Simulation summary

Task: estimate the r2SCAN+rVV10 result for tetragonal (P42/nmc) Hf0.5Zr0.5O2:Tm with Tm at a cation-site fraction of 12.5% and compensating V_O at an O-site fraction of 3.12% (fully relaxed Hf14Zr14Tm4O62 supercell, one special quasi-random structure).
Answer: Bader charge of Tm (average) 2.23 e, Bader charge of Hf (average) 2.74 e, Bader charge of Zr (average) 2.69 e and Bader charge of O (average) -1.37 e